At the EAM (force field) level, the (100) surface of CuAl5 in Cmmm (7.9 Å film) shows a specific surface energy of 1.0 J m⁻². According to DFT (PBE), monoclinic Pt3Au(001) surface in C2/c, monoclinic (9.1 Å thick film) has a WF of 5.7 eV. According to MACE-MPA-0 (machine-learned potential), the (001) surface of YSc4N5 in I4/m (4.6 Å film) has a specific surface energy of 1.0 J m⁻². According to r²SCAN+D3(BJ)+SOC, a neutral Zn-on-As antisite (next to 1 Na, 2 Sc and 4 Zn) in NaScZn4As4 in P-1 (30-atom cell, from the pure elements) (remark: doubtful: it includes the strain energy of another functional's geometry) has an energy of formation of 2.6 eV. According to LDA (VWN), NbWS2Se2 in Pmm2 has a calculated bandgap of 0.0 eV. According to DFT (PBE), tetragonal Co2HfSi2 in I4/mmm, tetragonal (-1.5% biaxial strain in the (001) plane, indexed on the ordered cell) has a unit-cell parameter a of 3.680 Å and a lattice constant c of 9.697 Å. According to PBEsol+D3, Te on the Br site (site 2 of 2) in monoclinic antimony tribromide (SbBr3) in C2/m, monoclinic (1 of 24 replaced) (remark: doubtful: it includes the strain energy of another functional's geometry) has an energy of substitution of 2.3 eV. At the DFT (PBE) level, Bi on the Si site (site 3 of 3) in monoclinic ordered PtSi0.75Ge0.25 in Pm, monoclinic (with 8.33% bismuth and -3% equibiaxial strain parallel to (001) in the ordered crystal's frame) shows a unit-cell parameter a of 5.538 Å, a cell length b of 3.539 Å, a lattice constant c of 6.485 Å, a mean dopant-site bond length (CN = 8) of 2.870 Å and a change in average atomic volume of 3.770 %. At the HSE06@PBE level, the (010) surface of Li2GaAlO4 in C2/m (5.7 Å film) shows an ionization potential of 7.5 eV. At the PET-OMat-S+D3(BJ) (machine-learned potential) level, monoclinic BiAsSb2S6 in Cm, monoclinic shows a B0 of 24 GPa. According to PBE+D3, Ge on the Al site in tetragonal KAlTe2 in I4/mcm, tetragonal (biaxial ε∥ = -2% on (001), doping level 1/8) (remark: doubtful: it includes the strain energy of another functional's geometry) has an energy of substitution of 1.6 eV. At the DFT (PBE) level, In2GaAlSb3As in Pm (remark: doubtful: it includes the strain energy of another functional's geometry) shows a formation energy referenced to the R3m phases of In2GaAlAs4 and In2GaAlSb4 of 17.64 meV atom⁻¹. At the DFT (PBEsol) level, orthorhombic CoPdAs in Pnma, orthorhombic shows a near-Fermi-level density of states (DOS, window half-width ≈ 0.4 eV) of 0.493 states/eV per atom. At the PBE+D3(BJ) level, Zn on the In site (next to 1 In and 3 Te) in rhombohedral ordered InTe0.5Se0.5 in R3m, rhombohedral (with 7.14% zinc and -4.5% equibiaxial strain parallel to (0001) in the ordered crystal's frame) shows a unit-cell parameter a of 3.995 Å, a lattice constant c of 25.85 Å, a mean dopant-site bond length (CN = 4) of 2.628 Å and a change in average atomic volume of -1.432 %. At the rev-vdW-DF2 level, the neutral H interstitial in hexagonal boron nitride (BN) in P-6m2, hexagonal (supercell size: 36 atoms, chemical potential limit: B-rich) shows an energy of formation of 3.3 eV. According to DFT (PBEsol), tetragonal LaNi2Ge2(100) surface in I4/mmm, tetragonal (6.2 Å thick film) has an average distance from each atom to its closest neighbor of 2.456 Å, a geometric slab thickness excluding atomic radii of 4.295 Å and a minimum nearest-neighbour distance of 2.251 Å.